Crystal  Space group  System  Method  Result
MgZn2-type YbMg₂  -  -  PBEsol + spin-orbit coupling  high-energy cut-off of the phonon spectrum 38 meV
LaGaOS₂  No. 57  T/K = 600  r2SCAN  frequency at 50% cumulative lattice thermal conductivity for 100 nm grains 67 cm^-1; frequency at 90% cumulative lattice thermal conductivity for 100 nm grains 413 cm^-1
CsW3Cl9  P-3  at 600 K  r2SCAN+U+rVV10  frequency at 50% cumulative lattice thermal conductivity for 100 nm grains 22 cm^-1; frequency at 90% cumulative lattice thermal conductivity for 100 nm grains 64 cm^-1
BaSrMgTe3  Pnma  -  r2SCAN+rVV10  Ba a-axis RMS displacement at 298 K 0.119 Å; rms vibrational amplitude of Ba in the b direction at 298 K 0.103 Å; rms vibrational amplitude of barium in the c direction at 298 K 0.124 Å; Sr a-axis RMS displacement at 298 K 0.146 Å; rms vibrational amplitude of Sr in the b direction at 298 K 0.117 Å; rms vibrational amplitude of strontium in the c direction at 298 K 0.119 Å
Pb2O3  P21/c  -  r2SCAN  αV/3 at 1000 K 8.3 10⁻⁶/K; αV/3 at 1300 K 8.3 10⁻⁶/K
KAg2SbS4  I-42m  -  r2SCAN+rVV10  theoretical minimum vertical gap between the valence and conduction bands 1.34 eV; theoretical band gap including spin-orbit coupling 0.59 eV
BaAg₂SiSe₂S₂  No. 5  p-type transport  r2SCAN + spin-orbit coupling  S at carrier concentration 1e+18 cm⁻³ and T = 300 K 386 μV K⁻¹; S at carrier concentration 1e+19 cm⁻³ and T = 300 K 198 μV K⁻¹; S at carrier concentration 1e+20 cm⁻³ and T = 300 K 62 μV K⁻¹
Na₃SrB₅O₁₀  No. 2  -  r2SCAN  Fröhlich coupling constant α for electrons 3.94; electron polaron binding energy 193 meV; e⁻ polaron eff. mass 1.4 m0; Fröhlich electron-phonon coupling parameter for holes 14.4; mean polar LO phonon energy 46 meV